DFT results

Calculations on [Sn(HO2)(OH)4(H2O)]⁻(aq) (octahedral, singlet, ligand bound by 1 O, protonated at O; ligand, in any protonation state: peroxide) with ωB97M-V/SMD//B3LYP-D4 with no outer waters yield a Wiberg bond order of the Sn–O bond to the ligand of 0.47, a lowest Sn–OH WBI of 0.51, a maximum Sn–OH Wiberg bond index of 0.58 and a WBI(Sn–OH₂) of 0.23.